Computed values

According to DFT-r2SCAN, NbCo₃Ge₂ (space group P6₃/mmc) has a computed electronic band gap of 0.00 eV. According to N12, Pb3STe2 (space group P-3m1) has a computed electronic band gap of 0.62 eV. According to DFT-PBEsol, AlIn2Ga2N5 (space group Immm) has a computed electronic band gap of 0.66 eV. At the DFT-HSE06 level, Rb₃KCa₂Pb₂ (space group Pm) shows a computed electronic band gap of 0.00 eV. At the evGW0@PBEsol level, Li₂CdSiSe₄ (space group Pmn2₁) shows a computed electronic band gap of 3.31 eV. According to DFT-HSE06, Zn₂Hg₂SSe₃ (space group P3m1) (+2.4% (0001) biaxial strain) has a computed electronic band gap of 0.80 eV. According to WC, Hf₅MnRh₄ (space group P4/mmm) has a computed electronic band gap of 0.00 eV. At the B1WC level, Ca2AgCuS2F2 (space group P-4m2) shows a computed electronic band gap of 2.41 eV. Experimentally, unstrained PbO (tetragonal, P4/nmm) has a band gap of 1.9 eV (indirect). According to vdW-DF-cx, α-PbO (space group P4/nmm) (+4.5% shear strain between [100] and [001]) has a computed electronic band gap of 1.22 eV. At the DFT-r2SCAN level, Cd₂HgZnS₄ (space group P1) shows a computed electronic band gap of 1.19 eV. At the r²SCAN+rVV10 level, CaB₂F₈ (space group P3̄m1) shows a computed electronic band gap of 8.68 eV. At the DFT-PBEsol level, Cs₂AgCuBr₆ (space group I4/mmm) ((001) plane strained biaxially by +3%, remaining dimensions unchanged) (remark: doubtful: the gap is so narrow that the bands may be crossed or inverted) shows a computed electronic band gap of 0.09 eV.